DFT results

## beta-TaON (space group P21/c), O migration by the vacancy mechanism, charge: -2, path: the easiest
HSE06 on a learned potential's paths results
migration barrier E_m: 1.14 eV